Computed values

Crystal & Symmetry & Case & Functional & Remark & Result \\
\hline
Cl$_4$Li$_2$Mn & I$\bar{4}$2m & - & LDA & - & lowest optical phonon at the zone centre (negative if imaginary) 77.86 cm⁻¹ \\
COS & R3m & P = 0.5 GPa & rVV10 & - & lowest optical phonon at the zone centre (negative if imaginary) 116.6 cm⁻¹ \\
CaCu2O2 & I41/amd & - & PBEsol & - & lowest optical phonon at the zone centre (negative if imaginary) 47.81 cm⁻¹; mean electronic relative permittivity 6.780; long-wavelength refractive index (mean over directions) 2.604 \\
CuFe$_2$Zr$_3$ & Cmmm & - & PET-OMat-S (machine-learned potential) & - & lowest optical phonon at the zone centre (negative if imaginary) 54.10 cm⁻¹ \\
C$_{18}$H$_{10}$Cl$_2$N$_2$O$_4$ & P2$_1$/c & P = 2 GPa & BEEF-vdW & - & lowest optical phonon at the zone centre (negative if imaginary) 41.51 cm⁻¹ \\
As$_2$In$_3$P & I$\bar{4}$m2 & - & GFN1-xTB (tight binding) & - & lowest optical phonon at the zone centre (negative if imaginary) 24.30 cm⁻¹ \\
Cd4S2SeTe & P3m1 & -1% uniaxial strain along [0001] & Stillinger-Weber (force field) & - & lowest optical phonon at the zone centre (negative if imaginary) 48.01 cm⁻¹ \\
NbSbV$_2$ & Ama2 & - & HSE06 & - & lowest optical phonon at the zone centre (negative if imaginary) 109.0 cm⁻¹ \\
Ag3BrI2 & Imm2 & - & LDA & - & lowest optical phonon at the zone centre (negative if imaginary) 18.13 cm⁻¹ \\
AgBrCl$_3$Ga & P1 & - & r²SCAN & - & lowest optical phonon at the zone centre (negative if imaginary) 26.30 cm⁻¹ \\
C$_{12}$O$_{12}$Ru$_4$S$_4$ & I$\bar{4}$3m & P = 4.5 GPa & r²SCAN+rVV10 & - & lowest optical phonon at the zone centre (negative if imaginary) 87.21 cm⁻¹ \\
Al$_3$Ni & Pmmm & - & vdW-DF & - & lowest optical phonon at the zone centre (negative if imaginary) 108.8 cm⁻¹ \\
BGa$_2$N$_3$ & Imm2 & P = 2.5 GPa & GAM & - & lowest optical phonon at the zone centre (negative if imaginary) 164.4 cm⁻¹ \\
Pb$_4$S$_3$Se$_2$Sn & I4/mmm & - & N12 & - & lowest optical phonon at the zone centre (negative if imaginary) -99.95 cm⁻¹ \\
FePdRh$_6$ & Pmm2 & - & MACE-MPA-0 (machine-learned potential) & not the ground state & lowest optical phonon at the zone centre (negative if imaginary) 80.36 cm⁻¹ \\
PoZr & P6$_3$/mmc & - & LDA & - & lowest optical phonon at the zone centre (negative if imaginary) 96.32 cm⁻¹ \\
SrLa2Zn3Ag3 & P-62m & - & PET-OMat-S (machine-learned potential) & - & lowest optical phonon at the zone centre (negative if imaginary) 62.09 cm⁻¹ \\
C$_2$Y$_3$ & R$\bar{3}$m & - & HSE06 & - & lowest optical phonon at the zone centre (negative if imaginary) 81.84 cm⁻¹ \\
Ge$_7$Si$_4$Sn$_3$ & R3m & R3m ordering, 29% unlike pairs & PET-OMat-S (machine-learned potential) & - & lowest optical phonon at the zone centre (negative if imaginary) 29.99 cm⁻¹ \\
AgSbTe & Pnma & - & SevenNet-l3i5 (machine-learned potential) & - & lowest optical phonon at the zone centre (negative if imaginary) 21.00 cm⁻¹ \\
CrNbPt$_6$ & P$\bar{6}$m2 & - & MACE-MPA-0 (machine-learned potential) & - & lowest optical phonon at the zone centre (negative if imaginary) 55.50 cm⁻¹ \\
Sc$_6$Te$_2$Zn & P$\bar{6}$2m & - & PET-OMat-S (machine-learned potential) & - & lowest optical phonon at the zone centre (negative if imaginary) 81.45 cm⁻¹ \\
NbSc$_6$Zr & Pmm2 & - & MACE-MPA-0 (machine-learned potential) & - & lowest optical phonon at the zone centre (negative if imaginary) 92.96 cm⁻¹ \\
ordered LaAs$_{0.125}$P$_{0.375}$Sb$_{0.5}$ & I4/mmm & - & PBEsol & - & lowest optical phonon at the zone centre (negative if imaginary) 55.41 cm⁻¹ \\
C22Cl14 & C2/m & - & rVV10 & - & lowest optical phonon at the zone centre (negative if imaginary) -38.76 cm⁻¹ \\
Ba$_2$GaNbO$_6$ & P4/mmm & -1.6% strain applied along the [100] axis & PBEsol & - & lowest optical phonon at the zone centre (negative if imaginary) -125.6 cm⁻¹ \\
Ag6TaNbS8 & P-4m2 & - & MACE-MPA-0 (machine-learned potential) & - & lowest optical phonon at the zone centre (negative if imaginary) 20.48 cm⁻¹ \\
B$_2$CaSe$_4$ & Cccm & - & MACE-MPA-0 (machine-learned potential) & - & lowest optical phonon at the zone centre (negative if imaginary) 36.15 cm⁻¹ \\
MgS$_4$Te$_2$Zn$_5$ & R3 & - & PET-OMat-S (machine-learned potential) & - & lowest optical phonon at the zone centre (negative if imaginary) 54.94 cm⁻¹ \\
CuPSe$_2$Y$_2$ & I$\bar{4}$m2 & - & LDA & - & lowest optical phonon at the zone centre (negative if imaginary) 10.33 cm⁻¹ \\
Ag$_3$FeNi$_{12}$ & P4/mmm & - & PET-OMat-S (machine-learned potential) & - & lowest optical phonon at the zone centre (negative if imaginary) 70.18 cm⁻¹ \\
PtCoCu2Al6 & P3m1 & - & EAM (force field) & - & lowest optical phonon at the zone centre (negative if imaginary) 42.05 cm⁻¹ \\